Computed values

[r2SCAN shifted to the HSE06 gap] orthorhombic Ba3Y2H2O5 (Imm2, #44): long-wavelength refractive index = 1.91, ε∞ = 3.63, index of refraction n for 589 nm light = 1.95, Δn (long-wavelength limit) = 0.011, birefringence (λ = 589 nm) = 0.013, Abbe value = 30
[r2SCAN shifted to the HSE06 gap] monoclinic RbTaO3 (C2/m): long-wavelength refractive index = 1.86, ε∞ = 3.46, index of refraction n for 589 nm light = 1.90, Δn (long-wavelength limit) = 0.013, birefringence (λ = 589 nm) = 0.013, Abbe value = 35
[r2SCAN shifted to the HSE06 gap] PmYNb2O8 (I-4): long-wavelength refractive index = 2.07, ε∞ = 4.31, index of refraction n for 589 nm light = 2.12, Δn (long-wavelength limit) = 0.076, birefringence (λ = 589 nm) = 0.083, Abbe value = 38
[r2SCAN+rVV10 shifted to the HSE06 gap] triclinic C9H9N3O5 (P-1, #2): long-wavelength refractive index = 1.79, ε∞ = 3.21, index of refraction n for 589 nm light = 1.85, Δn (long-wavelength limit) = 0.434, birefringence (λ = 589 nm) = 0.498, Abbe value = 16
[r2SCAN+rVV10 shifted to the HSE06 gap] trigonal Rb6O2Se (P31m, #157): long-wavelength refractive index = 1.84, ε∞ = 3.39, index of refraction n for 589 nm light = 1.94, Δn (long-wavelength limit) = 0.032, birefringence (λ = 589 nm) = 0.045, lowest photon energy with direct absorption coefficient α_dir ≥ 1 μm⁻¹ = 2.64 eV
[r2SCAN shifted to the HSE06 gap] triclinic RbCON4H (P-1, #2): long-wavelength refractive index = 1.62, ε∞ = 2.63, index of refraction n for 589 nm light = 1.64, Δn (long-wavelength limit) = 0.284, birefringence (λ = 589 nm) = 0.306, Abbe value = 40
[r2SCAN+rVV10 shifted to the HSE06 gap] monoclinic Bi2ScS4Br (C2/m, #12): long-wavelength refractive index = 2.95, ε∞ = 8.68, index of refraction n for 589 nm light = 3.26, Δn (long-wavelength limit) = 0.196, birefringence (λ = 589 nm) = 0.243, lowest photon energy with direct absorption coefficient α_dir ≥ 1 μm⁻¹ = 2.73 eV
[r2SCAN+rVV10 shifted to the HSE06 gap] triclinic CuSnH2F8 (P-1, #2): long-wavelength refractive index = 1.44, ε∞ = 2.07, index of refraction n for 589 nm light = 1.45, Δn (long-wavelength limit) = 0.085, birefringence (λ = 589 nm) = 0.088, Abbe value = 96
[r2SCAN shifted to the HSE06 gap] Sc2(CN2)3 (C2/m): long-wavelength refractive index = 2.26, ε∞ = 5.13, index of refraction n for 589 nm light = 2.37, Δn (long-wavelength limit) = 0.930, birefringence (λ = 589 nm) = 1.069, Abbe value = 15
[r2SCAN+rVV10 shifted to the HSE06 gap] monoclinic Na2Tb2ZrSe6 (C2/m, #12): long-wavelength refractive index = 2.53, ε∞ = 6.42, index of refraction n for 589 nm light = 2.83, Δn (long-wavelength limit) = 0.244, birefringence (λ = 589 nm) = 0.388, lowest photon energy with direct absorption coefficient α_dir ≥ 1 μm⁻¹ = 2.77 eV
[r2SCAN+U shifted to the HSE06 gap] CoV(PO4)2 (P21/m): long-wavelength refractive index = 1.93, ε∞ = 3.74, index of refraction n for 589 nm light = 2.04, Δn (long-wavelength limit) = 0.250, birefringence (λ = 589 nm) = 0.322, lowest photon energy with direct absorption coefficient α_dir ≥ 1 μm⁻¹ = 2.52 eV
[r2SCAN+rVV10 shifted to the HSE06 gap] triclinic C13H14N6O2 (P-1, #2): long-wavelength refractive index = 1.74, ε∞ = 3.04, index of refraction n for 589 nm light = 1.78, Δn (long-wavelength limit) = 0.215, birefringence (λ = 589 nm) = 0.244, Abbe value = 24
[r2SCAN shifted to the HSE06 gap] tetragonal LiAg2PO4 (I-4, #82): long-wavelength refractive index = 1.83, ε∞ = 3.33, index of refraction n for 589 nm light = 1.86, Δn (long-wavelength limit) = 0.012, birefringence (λ = 589 nm) = 0.017, Abbe value = 35
[r2SCAN+rVV10 shifted to the HSE06 gap] LiMgScBr6 (P-31c): long-wavelength refractive index = 1.92, ε∞ = 3.68, index of refraction n for 589 nm light = 1.97, Δn (long-wavelength limit) = 0.014, birefringence (λ = 589 nm) = 0.015, Abbe value = 24
[r2SCAN shifted to the HSE06 gap] Cs3NaZn2H8 (P-3m1): long-wavelength refractive index = 1.75, ε∞ = 3.08, index of refraction n for 589 nm light = 1.80, Δn (long-wavelength limit) = 0.015, birefringence (λ = 589 nm) = 0.018, Abbe value = 24
[r2SCAN+U shifted to the HSE06 gap] MnP2O7 (P-1): long-wavelength refractive index = 1.88, ε∞ = 3.54, index of refraction n for 589 nm light = 1.95, Δn (long-wavelength limit) = 0.079, birefringence (λ = 589 nm) = 0.099, Abbe value = 15
[r2SCAN+rVV10 shifted to the HSE06 gap] monoclinic Tl3TbAc2Te6 (C2/m, #12): long-wavelength refractive index = 2.88, ε∞ = 8.27, index of refraction n for 589 nm light = 3.30, Δn (long-wavelength limit) = 0.012, birefringence (λ = 589 nm) = 0.005, lowest photon energy with direct absorption coefficient α_dir ≥ 1 μm⁻¹ = 2.41 eV
[r2SCAN shifted to the HSE06 gap] monoclinic CaZnAs (C2/m, #12): long-wavelength refractive index = 3.74, ε∞ = 14.0, index of refraction n for 589 nm light = 4.48, Δn (long-wavelength limit) = 0.405, birefringence (λ = 589 nm) = 0.357, lowest photon energy with direct absorption coefficient α_dir ≥ 1 μm⁻¹ = 1.11 eV
[r2SCAN shifted to the HSE06 gap] InCr3S5 (C2/m): long-wavelength refractive index = 3.10, ε∞ = 9.62, index of refraction n for 589 nm light = 3.78, Δn (long-wavelength limit) = 0.184, birefringence (λ = 589 nm) = 0.364, lowest photon energy with direct absorption coefficient α_dir ≥ 1 μm⁻¹ = 1.96 eV
[r2SCAN shifted to the HSE06 gap] triclinic K3InO3 (P-1, #2): long-wavelength refractive index = 1.70, ε∞ = 2.88, index of refraction n for 589 nm light = 1.75, Δn (long-wavelength limit) = 0.084, birefringence (λ = 589 nm) = 0.100, Abbe value = 18
[r2SCAN+U shifted to the HSE06 gap] Li2CaMnCl6 (R3): long-wavelength refractive index = 1.73, ε∞ = 2.99, index of refraction n for 589 nm light = 1.75, Δn (long-wavelength limit) = 0.004, birefringence (λ = 589 nm) = 0.004, Abbe value = 44
[r2SCAN shifted to the HSE06 gap] rhombohedral CaSbO3 (R3, #146): long-wavelength refractive index = 2.06, ε∞ = 4.25, index of refraction n for 589 nm light = 2.13, Δn (long-wavelength limit) = 0.098, birefringence (λ = 589 nm) = 0.104, Abbe value = 19
[r2SCAN shifted to the HSE06 gap + spin-orbit coupling] rhombohedral ThMgIr2H6 (R-3m, #166): long-wavelength refractive index = 3.55, ε∞ = 12.6, index of refraction n for 589 nm light = 4.61, Δn (long-wavelength limit) = 0.093, birefringence (λ = 589 nm) = 0.540, lowest photon energy with direct absorption coefficient α_dir ≥ 1 μm⁻¹ = 1.65 eV
[r2SCAN+rVV10 shifted to the HSE06 gap] orthorhombic Tl5PS4Br2 (Amm2, #38): long-wavelength refractive index = 2.45, ε∞ = 6.03, index of refraction n for 589 nm light = 2.68, Δn (long-wavelength limit) = 0.128, birefringence (λ = 589 nm) = 0.215, lowest photon energy with direct absorption coefficient α_dir ≥ 1 μm⁻¹ = 2.45 eV
[r2SCAN shifted to the HSE06 gap] cubic CsTlF3 (Fm-3m, #225): long-wavelength refractive index = 1.69, ε∞ = 2.86, index of refraction n for 589 nm light = 1.74, Abbe value = 16, lowest photon energy with direct absorption coefficient α_dir ≥ 1 μm⁻¹ = 3.90 eV, calculated absorption threshold measured from the band-gap energy = 0.57 eV
[r2SCAN+rVV10 shifted to the HSE06 gap] monoclinic K3Nd2AcTe6 (C2/m, #12): long-wavelength refractive index = 2.45, ε∞ = 6.00, index of refraction n for 589 nm light = 2.74, Δn (long-wavelength limit) = 0.156, birefringence (λ = 589 nm) = 0.271, lowest photon energy with direct absorption coefficient α_dir ≥ 1 μm⁻¹ = 2.71 eV
[r2SCAN shifted to the HSE06 gap] Cs2Na(NH2)3 (P42/m): long-wavelength refractive index = 1.60, ε∞ = 2.54, index of refraction n for 589 nm light = 1.63, Δn (long-wavelength limit) = 0.012, birefringence (λ = 589 nm) = 0.014, Abbe value = 23
[r2SCAN+rVV10 shifted to the HSE06 gap] monoclinic TiOS (P2_1/m, #11): long-wavelength refractive index = 2.78, ε∞ = 7.75, index of refraction n for 589 nm light = 2.96, Δn (long-wavelength limit) = 0.653, birefringence (λ = 589 nm) = 0.825, lowest photon energy with direct absorption coefficient α_dir ≥ 1 μm⁻¹ = 1.59 eV
[r2SCAN+U shifted to the HSE06 gap] orthorhombic NiSbO4 (Imma, #74): long-wavelength refractive index = 2.11, ε∞ = 4.47, index of refraction n for 589 nm light = 2.27, Δn (long-wavelength limit) = 0.229, birefringence (λ = 589 nm) = 0.265, lowest photon energy with direct absorption coefficient α_dir ≥ 1 μm⁻¹ = 2.66 eV
[r2SCAN shifted to the HSE06 gap] orthorhombic CuRuF7 (Imma, #74): long-wavelength refractive index = 1.72, ε∞ = 2.96, index of refraction n for 589 nm light = 1.80, Δn (long-wavelength limit) = 0.070, birefringence (λ = 589 nm) = 0.131, Abbe value = 9.4
[r2SCAN+rVV10 shifted to the HSE06 gap] monoclinic CsZnGaBr4 (P2_1/m, #11): long-wavelength refractive index = 1.94, ε∞ = 3.77, index of refraction n for 589 nm light = 2.00, Δn (long-wavelength limit) = 0.055, birefringence (λ = 589 nm) = 0.067, Abbe value = 20
[r2SCAN+rVV10 shifted to the HSE06 gap] monoclinic C8H14ClNO (P2_1, #4): long-wavelength refractive index = 1.69, ε∞ = 2.86, index of refraction n for 589 nm light = 1.72, Δn (long-wavelength limit) = 0.215, birefringence (λ = 589 nm) = 0.243, Abbe value = 30